DFT results

Task: estimate the HSE result for Sb in place of Si at the interface of C49-TiSi2(131) on Si(111) (1.3×10¹⁴ per cm²) (remark: an idealized interface; the same calculation in r2SCAN failed its lab check).
Answer: energy relative to the main interface site (in place of Si, in the interior of Si) 1.25 eV, energy relative to the main interface site (in place of Si, in the third atomic layer of Si) 0.34 eV, energy relative to the main interface site (in place of Si, in the first atomic layer of Si) 0.00 eV and energy relative to the main interface site (in place of Si, in the interior of C49-TiSi2) 1.76 eV

Q: What does r²SCAN give for Pb_Ge or Pb_Si at the Ge/Si(110) interface (1.59×10¹⁴ per cm²)?
A: The energy relative to the main interface site (in place of Si, in the interior of Si) is 0.00 eV, the energy relative to the main interface site (in place of Si, in the fifth atomic layer of Si) is 0.00 eV, the energy relative to the main interface site (in place of Si, in the third atomic layer of Si) is 0.00 eV, the energy relative to the main interface site (in place of Si, in the second atomic layer of Si) is 0.03 eV, the energy relative to the main interface site (in place of Si, in the first atomic layer of Si) is 0.03 eV and the energy relative to the main interface site (in place of Ge, in the first atomic layer of Ge) is 0.01 eV.